DFT results

We ran r2SCAN+SOC on trigonal LaZrPd$_2$Sb$_2$ in P-3m1 and found that its computed bandgap energy is 0.00 eV.
When monoclinic LuBiO$_4$ in C2/c is calculated with DFT-HSE06, the calculated density is 9.758 g cm⁻³, the mean nearest-neighbour distance is 2.059 angstrom, the lattice parameter a is 7.190 angstrom, the b-axis lattice constant is 11.02 angstrom, the lattice constant c is 5.187 angstrom and the conventional unit cell angle β is 132.1 degrees.
We ran mBJ on monoclinic SrSe$_2$ in C2/c and found that its computed bandgap energy is 1.15 eV.
When rhombohedral CaYIrRh$_3$ in R3m (under +3.6% shear between [0001] and [1-100]) is calculated with DFT-HSE06, the lowest zone-centre optic mode frequency (negative when imaginary) is 67.82 1/cm.
We ran DFT-PBEsol on cubic ordered Mg$_{0.75}$Zn$_{0.25}$Te in P-43m ((111) plane strained biaxially by +3%) and found that its lowest zone-centre optic mode frequency (negative when imaginary) is 54.38 1/cm, its relative permittivity ε$_r$ (electronic contribution, averaged over directions) is 6.398, its direction-averaged n(0) is 2.529 and its extraordinary minus ordinary refractive index is -0.019.
We ran DFT-HSE06 on rhombohedral Ga$_3$Al$_2$N$_2$As$_3$ in R3m and found that its average volume per atom is 17.9 Å³ per atom.
When BaAg2Te2 in I4/mmm is calculated with DFT-PBEsol, the elastic tensor component C$_{33}$ is 79.94 GPa, the elastic tensor component C$_{44}$ is 11.49 GPa, the Voigt-Reuss-Hill Poisson ratio ν$_{VRH}$ is 0.343, the v$_L$ (polycrystal) is 3.091 km s⁻¹, the speed of sound (shear waves, polycrystal) is 1.509 km s⁻¹ and the Debye temperature from elastic constants is 166.6 K.
We ran r2SCAN+D3(BJ) on 1T-vanadium disulfide (under +2.25% shear between [11-20] and [0001]) and found that its N(E) within ~0.2 eV of E$_F$ is 0.328 states/eV per atom, its ⟨v$_F$⟩ is 1.521 10⁵ m/s, its spin polarization near the Fermi level is 68.01 %, its max. atomic spin moment m$_s$ is 1.089 Bohr magnetons, its elastic strain energy is 0.535 meV atom⁻¹ and its shear component of the stress tensor is 0.440 GPa.
When rhombohedral ordered Mg$_{0.2}$Cd$_{0.8}$Se in R3m is calculated with PET-OMAD-S (machine-learned potential), the bulk modulus K is 50 GPa.
We ran DFT-HSE06 on tetragonal Ta$_4$MoPd in P4/mmm and found that its computed bandgap energy is 0.00 eV.
When AgAlS2 in P3m1 is calculated with DFT-HSE06, the heat of formation is -0.83 eV per atom.
When trigonal sodium hexafluorostannate in P-31m is calculated with PET-MAD-S 1.6 (machine-learned potential), the bulk modulus K is 49 GPa.
When monoclinic NaLiZnGeSe$_4$ in Pc is calculated with DFT-r2SCAN, the lattice parameter a is 6.715 angstrom, the b-axis lattice constant is 7.053 angstrom, the lattice constant c is 10.92 angstrom, the calculated density is 3.929 g cm⁻³, the mean nearest-neighbour distance is 2.449 angstrom and the conventional unit cell angle β is 127.7 degrees.
When NbTaMo4 in P3m1 is calculated with PET-MAD-S 1.6 (machine-learned potential), the lowest zone-centre optic mode frequency (negative when imaginary) is 135.4 1/cm.
We ran DFT (LDA) on cubic MgHfPd$_2$ in Fm-3m and found that its lowest zone-centre optic mode frequency (negative when imaginary) is 112.9 1/cm.
When rhombohedral BaZnCuSi in R3m is calculated with DFT-PBEsol (remark: without LO-TO splitting), the top zone-centre optical mode is 306 1/cm.
We ran HSE06+D3(BJ) on monoclinic ordered Zr$_{0.5}$Ti$_{0.5}$Se$_3$ in Pm and found that its ZrSe$_3$–TiSe$_3$ mixing energy (P21/m endmembers as reference) is 14.19 meV atom⁻¹.
When A15 tungsten ((001) plane strained biaxially by -1.5%) is calculated with DFT-r2SCAN, the lowest zone-centre optic mode frequency (negative when imaginary) is 102.0 1/cm.
When trigonal KInMo$_2$O$_8$ in P-3m1 is calculated with DFT-HSE06, the computed direct gap E$_g$,dir is 5.822 eV.
We ran DFT-HSE06 on orthorhombic AuBiOS in Cmme (remark: doubtful) and found that its computed direct gap E$_g$,dir is 0.756 eV.
We ran DFT-HSE06 on TiCu2Sn in P4/mmm and found that its average volume per atom is 15.6 Å³ per atom.
We ran HISS on InNiVBr6 in P312 (remark: not the ground state) and found that its net magnetization is 0.45 μ_B/atom.
We ran optB88-vdW on Pb5S3Se2 in R-3m (-3% uniaxial strain along [0001]) and found that its elastic strain energy is 4.046 meV atom⁻¹ and its applied uniaxial stress (σ > 0 for tension) is -1.431 GPa.
We ran DFT-PBEsol on monoclinic HgZnCdSe$_3$ in Cc (+2% uniaxial deformation along [010]) and found that its elastic strain energy is 1.668 meV atom⁻¹ and its applied uniaxial stress (σ > 0 for tension) is 1.016 GPa.
When monoclinic Mg$_4$TaNbN$_6$ in C2 is calculated with r2SCAN+D3(BJ)-ATM, the directionally averaged hole effective mass (harmonic mean) is 0.524 m_e and the maximum zone-centre phonon frequency ω$_{max}$ of the modelled cell is 729.9 1/cm.
We ran optB88-vdW on tetragonal Ba$_2$ZnAgN in P4/mmm and found that its computed bandgap energy is 0.00 eV.
When monoclinic SnGe$_2$SiO$_8$ in P2/m is calculated with vdW-DF3-opt2, the directionally averaged hole effective mass (harmonic mean) is 1.474 m_e.
We ran PBEsol+D3(BJ) on trigonal AlAsSiSe in P3m1 and found that its heat of formation is -0.30 eV per atom.
We ran HSE12 on tetragonal ordered MgS$_{0.4}$Te$_{0.6}$ in I-4m2 (under +3.6% shear between [110] and [001]) and found that its computed bandgap energy is 3.38 eV.
We ran DFT-HSE06 on tetragonal ordered Sc$_{0.5}$Al$_{0.5}$N in P-4m2 (pressure: 8 GPa) and found that its computed bandgap energy is 3.26 eV.
When cubic ordered Cd$_{0.25}$Hg$_{0.75}$S in P-43m (keeping the MgHg$_3$S$_4$ lattice) is calculated with DFT-r2SCAN, the lowest zone-centre optic mode frequency (negative when imaginary) is 10.65 1/cm.
When rhombohedral Mg$_2$CdZn$_2$Se$_5$ in R3m ((0001) plane strained biaxially by +0.5%) is calculated with PET-OMat-S (machine-learned potential), the elastic strain energy is 0.362 meV atom⁻¹ and the average in-plane stress (σ$_{xx}$ + σ$_{yy}$)/2 (tensile > 0) is 0.445 GPa.